monoclinic Tl₃Ca₃SeS₂Cl₃ (Cm) (ε_[100] = +1%, uniaxial) was studied in DD-r2SCANH, where its calculated Eg equals 3.97 eV.